Calculated properties

Within r²SCAN, the recoil ejection of F from the surface of Si(111) surface capped with one H per outermost atom and then modified by adding HF at an areal density of 0.9 nm⁻² (1.15 nm² slab at 0 K, outermost F launched along the outward normal, 1 bond to substrate Si) (remark: Bader's method divides the host's own bonds unreliably) is found to have a pre-recoil average Bader net charge of the silicon atoms bonded to it of 0.75 e.